DFT results

compound; symmetry; system; functional; remark; result; expt.
PdIn2; I4/mcm; -; HSE; -; density of states within about 0.4 eV of the Fermi level 0.344 states/eV per atom; -
intermetallic Pd2Al; Pnma, No. 62; Fe replacing Pd (site 2 of 2), 1-in-16 replacement; HISS; -; "density of states within about 0.4 eV of the Fermi level 0.235 states/eV per atom; spin polarisation near the Fermi level -0.44 %; net spin moment of the cell 3.802 μB; largest spin moment on one atom 3.610 μB"; -
intermetallic Ti6CuAl; P-6m2, No. 187; neutral missing Ti atom (site 2 of 2), supercell of 24 atoms; HSE; -; density of states within about 0.4 eV of the Fermi level 0.825 states/eV per atom; -
lanthanum cobalt boride LaCo4B4; P42/n, No. 86; Sr replacing La, 1-in-4 replacement; GGA-PBEsol; -; density of states within about 0.4 eV of the Fermi level 0.528 states/eV per atom; -
SnGe; P-1; Al substituting for Sn (site 2 of 3), 1 in 12; HSEsol; -; density of states within about 0.4 eV of the Fermi level 0.159 states/eV per atom; -
A15 Nb3Si; Pm-3n; Pt substituting for Nb, 1 in 24; OFR2; -; density of states within about 0.4 eV of the Fermi level 0.879 states/eV per atom; -
strontium silver germanide Sr2AgGe2; C2/m, No. 12; neutral interstitial Ge, supercell of 30 atoms; GGA-PBEsol; -; density of states within about 0.4 eV of the Fermi level 0.352 states/eV per atom; -
Pd7SnP2Te2; I4/mmm; S substituting for P, 12.5% S; HSE; -; density of states within about 0.4 eV of the Fermi level 0.321 states/eV per atom; -
zirconium palladium germanide Zr2PdGe2; C2/m, No. 12; Sn replacing Ge (next to 1 Ge, 3 Pd and 5 Zr), 1-in-12 replacement; HSE; -; density of states within about 0.4 eV of the Fermi level 0.379 states/eV per atom; -
Y8Pt3PSe4; R-3m, No. 166; neutral missing Y atom (next to 3 Pt and 3 Se), supercell of 32 atoms; HISS; -; density of states within about 0.4 eV of the Fermi level 0.447 states/eV per atom; -
intermetallic La8Rh3Co; R-3m, No. 166; -; HSE; -; density of states within about 0.4 eV of the Fermi level 0.797 states/eV per atom; -
intermetallic MgRuNiGa; F-43m, No. 216; -; r²SCAN; -; density of states within about 0.4 eV of the Fermi level 0.402 states/eV per atom; -
PdAsS; P213, No. 198; Br replacing S, 1-in-8 replacement; HSE03; -; density of states within about 0.4 eV of the Fermi level 0.320 states/eV per atom; -
LaMn2Al2C; P4/mmm; neutral Mn vacancy, 24-atom cell; r²SCAN; doubtful: the cells may be in different spin or electronic states, so their differences needn't come from the stated change; "density of states within about 0.4 eV of the Fermi level 0.498 states/eV per atom; spin polarisation near the Fermi level -12.27 %"; -
MgLa2Al7; P-4m2; Si substituting for Al (site 2 of 5), 1 in 28; MS1; -; density of states within about 0.4 eV of the Fermi level 0.443 states/eV per atom; -
intermetallic CuAl7; P1, No. 1; neutral missing Al atom (next to 8 Al and 4 Cu), supercell of 32 atoms; TM; -; density of states within about 0.4 eV of the Fermi level 0.356 states/eV per atom; -
corundum-type V2O3; R-3c, No. 167; -; r2SCAN+rVV10; -; "density of states within about 0.4 eV of the Fermi level 0.471 states/eV per atom; spin polarisation near the Fermi level 99.04 %; largest spin moment on one atom 1.657 μB"; ordered moment = 1.2 μB (for V)
barium indium arsenide BaInAs; Pnma, No. 62; P replacing As, with 12.5% phosphorus; OFR2; -; density of states within about 0.4 eV of the Fermi level 0.195 states/eV per atom; -
Ti2Pt2Pd; P4/mbm; neutral H interstitial, 30-atom cell; r2SCAN+SOC; -; density of states within about 0.4 eV of the Fermi level 0.627 states/eV per atom; -
intermetallic SrAu6Ga4; P-6m2, No. 187; -; HSE; -; density of states within about 0.4 eV of the Fermi level 0.289 states/eV per atom; -
intermetallic W2Mo; Cmmm, No. 65; -; r²SCAN; -; density of states within about 0.4 eV of the Fermi level 0.459 states/eV per atom; -
Ti2AlC MAX phase; -; Fe replacing Al, 1-in-8 replacement; r2SCAN+rVV10; -; "density of states within about 0.4 eV of the Fermi level 0.468 states/eV per atom; spin polarisation near the Fermi level -2.56 %; net spin moment of the cell 2.033 μB; largest spin moment on one atom 2.982 μB"; -
intermetallic Mo2CoAl9; P1, No. 1; -; HSE; -; density of states within about 0.4 eV of the Fermi level 0.300 states/eV per atom; -
Ba2PdZn4Ge3; C222; Cu substituting for Zn (site 3 of 3), 1 in 12; r²SCAN; -; density of states within about 0.4 eV of the Fermi level 0.265 states/eV per atom; -
Y5Ge6; Cmmm; Sb substituting for Ge (9-fold site), 1 in 18; r2SCAN+SOC; -; density of states within about 0.4 eV of the Fermi level 0.412 states/eV per atom; -
PtPd2Te6; P-3m1; S substituting for Te (site 2 of 3), 1 in 24; r²SCAN; -; density of states within about 0.4 eV of the Fermi level 0.434 states/eV per atom; -
ruthenium platinum oxide RuPtO4; I41md, No. 109; neutral missing Ru atom, supercell of 24 atoms; DFT-LDA; -; density of states within about 0.4 eV of the Fermi level 0.517 states/eV per atom; -
intermetallic Co3Ni2AgAl15; Cm, No. 8; -; optB88-vdW; -; "density of states within about 0.4 eV of the Fermi level 0.465 states/eV per atom; spin polarisation near the Fermi level -9.20 %; largest spin moment on one atom 0.468 μB"; -
hafnium tantalum niobium carbide HfTa4Nb2C7; P-1, No. 2; neutral H interstitial, supercell of 28 atoms; MGGAC; -; density of states within about 0.4 eV of the Fermi level 0.260 states/eV per atom; -
1T-TiSe2; -; -; rVV10; -; density of states within about 0.4 eV of the Fermi level 0.406 states/eV per atom; -
Ti3C2Si; P63/mmc; Zn substituting for Ti (6-fold site), 1 in 24; HSE12s; -; density of states within about 0.4 eV of the Fermi level 0.233 states/eV per atom; -
intermetallic Fe5Co3Pt8; Pm, No. 6; Ga replacing Fe (site 3 of 5), 1-in-10 replacement; r²SCAN; -; "density of states within about 0.4 eV of the Fermi level 0.505 states/eV per atom; spin polarisation near the Fermi level -46.35 %; net spin moment of the cell 47.2 μB; largest spin moment on one atom 3.389 μB"; -